Calculated properties

crystal & system & theory & remark & result \\
\hline
gaseous TiI4 & name: titanium tetraiodide & ωB97M-V//ωB97X-D3(BJ) & - & Ti 3d component of the MO hosting the attached electron after geometry relaxation of the anion 74 %; I 5p component of the MO hosting the attached electron after geometry relaxation of the anion 20 %; added-electron orbital character not attributable to occupied free-atom shells (geometry-optimized anion) 6 %; r$_{rms}$ (added-electron orbital, anion at its optimized geometry) 1.5 Å \\
gaseous TiCl2Br2 & name: dibromodichlorotitanium & ωB97M-V//ωB97X-D3(BJ) & - & Ti 3d component of the MO hosting the attached electron after geometry relaxation of the anion 72 %; Br 4p component of the MO hosting the attached electron after geometry relaxation of the anion 11 %; Cl 3p component of the MO hosting the attached electron after geometry relaxation of the anion 8 %; added-electron orbital character not attributable to occupied free-atom shells (geometry-optimized anion) 8 %; r$_{rms}$ (added-electron orbital, anion at its optimized geometry) 1.4 Å \\
gaseous Ti(NHMe)4 & name: tetrakis(methylamido)titanium & ωB97M-V//ωB97X-D3(BJ) & - & Ti 3d component of the MO hosting the attached electron after geometry relaxation of the anion 89 %; H 1s component of the MO hosting the attached electron after geometry relaxation of the anion 4 %; added-electron orbital character not attributable to occupied free-atom shells (geometry-optimized anion) 5 %; r$_{rms}$ (added-electron orbital, anion at its optimized geometry) 1.2 Å \\
gaseous Ti(OiPr)4 & name: tetraisopropoxotitanium (TTIP) & ωB97M-V//ωB97X-D3(BJ) & - & Ti 3d component of the MO hosting the attached electron after geometry relaxation of the anion 81 %; O 2p component of the MO hosting the attached electron after geometry relaxation of the anion 8 %; added-electron orbital character not attributable to occupied free-atom shells (geometry-optimized anion) 8 %; r$_{rms}$ (added-electron orbital, anion at its optimized geometry) 1.2 Å \\
gaseous TiF3Cl & name: chlorotrifluorotitanium & ωB97M-V//ωB97X-D3(BJ) & - & Ti 3d component of the MO hosting the attached electron after geometry relaxation of the anion 73 %; F 2p component of the MO hosting the attached electron after geometry relaxation of the anion 10 %; Cl 3p component of the MO hosting the attached electron after geometry relaxation of the anion 6 %; added-electron orbital character not attributable to occupied free-atom shells (geometry-optimized anion) 10 %; r$_{rms}$ (added-electron orbital, anion at its optimized geometry) 1.1 Å \\
gaseous TiClBr3 & name: tribromochlorotitanium & ωB97M-V//ωB97X-D3(BJ) & - & Ti 3d component of the MO hosting the attached electron after geometry relaxation of the anion 72 %; Br 4p component of the MO hosting the attached electron after geometry relaxation of the anion 16 %; Cl 3p component of the MO hosting the attached electron after geometry relaxation of the anion 4 %; added-electron orbital character not attributable to occupied free-atom shells (geometry-optimized anion) 8 %; r$_{rms}$ (added-electron orbital, anion at its optimized geometry) 1.4 Å \\
gaseous TiCpH & name: (cyclopentadienyl)hydridotitanium & ωB97M-V//ωB97X-D3(BJ) & a ground state's spin is unsure; more diffuse functions might bind the anion more & Ti 3d component of the MO hosting the attached electron after geometry relaxation of the anion 88 %; C 2p component of the MO hosting the attached electron after geometry relaxation of the anion 11 %; r$_{rms}$ (added-electron orbital, anion at its optimized geometry) 1.4 Å \\
gaseous Ti(NH2)3 & name: triamidotitanium & ωB97M-V//ωB97X-D3(BJ) & a ground state's spin is unsure; spin-contaminated; more diffuse functions might bind the anion more; the ion is at best metastable & Ti 3d component of the MO hosting the attached electron after geometry relaxation of the anion 69 %; Ti 4s component of the MO hosting the attached electron after geometry relaxation of the anion 24 %; r$_{rms}$ (added-electron orbital, anion at its optimized geometry) 1.8 Å \\
gaseous TiF4(CO) & name: carbonyltetrafluorotitanium & ωB97M-V//ωB97X-D3(BJ) & - & Ti 3d component of the MO hosting the attached electron after geometry relaxation of the anion 74 %; F 2p component of the MO hosting the attached electron after geometry relaxation of the anion 14 %; added-electron orbital character not attributable to occupied free-atom shells (geometry-optimized anion) 10 %; r$_{rms}$ (added-electron orbital, anion at its optimized geometry) 1.1 Å \\
gaseous Ti(SH)3 & name: tris(sulfanyl)titanium & ωB97M-V//ωB97X-D3(BJ) & - & Ti 3d component of the MO hosting the attached electron after geometry relaxation of the anion 89 %; added-electron orbital character not attributable to occupied free-atom shells (geometry-optimized anion) 4 %; r$_{rms}$ (added-electron orbital, anion at its optimized geometry) 1.2 Å \\
gaseous TiH2Cl & name: chlorodihydridotitanium & ωB97M-V//ωB97X-D3(BJ) & - & Ti 3d component of the MO hosting the attached electron after geometry relaxation of the anion 97 %; r$_{rms}$ (added-electron orbital, anion at its optimized geometry) 1.1 Å \\
gaseous TiCl3(NCO) & name: trichloro(isocyanato)titanium & ωB97M-V//ωB97X-D3(BJ) & - & Ti 3d component of the MO hosting the attached electron after geometry relaxation of the anion 72 %; Cl 3p component of the MO hosting the attached electron after geometry relaxation of the anion 14 %; added-electron orbital character not attributable to occupied free-atom shells (geometry-optimized anion) 8 %; r$_{rms}$ (added-electron orbital, anion at its optimized geometry) 1.4 Å \\
gaseous TiI2 & name: titanium diiodide & ωB97M-V//ωB97X-D3(BJ) & a ground state's spin is unsure & Ti 3d component of the MO hosting the attached electron after geometry relaxation of the anion 93 %; r$_{rms}$ (added-electron orbital, anion at its optimized geometry) 1.2 Å \\
gaseous Ti(NH2)2(NMe2)2 & name: diamidobis(dimethylamido)titanium & ωB97M-V//ωB97X-D3(BJ) & - & Ti 3d component of the MO hosting the attached electron after geometry relaxation of the anion 90 %; r$_{rms}$ (added-electron orbital, anion at its optimized geometry) 1.1 Å \\